First-principles data

crystal, case, functional, remark, "trap energy ET − EV for the +1/0 transition, with respect to the Si0.75Ge0.25 valence band [eV]", "trap energy ET − EV for the 0/-1 transition, with respect to the Si0.75Ge0.25 valence band [eV]"
Si•(Si₂Ge) dangling bond near the SiO2/Si0.75Ge0.25(110) interface with the Si0.75Ge0.25 held to the Si in-plane lattice, 0.9 Å into the Si0.75Ge0.25 from interface 2, r2SCAN meta-GGA, one site in one model; one charge is only metastable; the same calculation in HSE06 failed its lab check on Si and SiC, -0.22, 0.67